DFT results

[MS-PBEl] tetragonal AlTa₅Si₂ in I4/mcm, #140, neutral Ta vacancy (11-fold site), 32 atoms per supercell, pure elements as reference (remark: doubtful: it includes the strain energy of another functional's geometry): formation energy = 3.90 eV
[LDA] triclinic SbBrCl₃ in P1, #1, neutral Br vacancy (site 1 of 2), 30-atom supercell: net spin moment of the cell = 1 μB, largest spin moment on one atom = 0.243 μB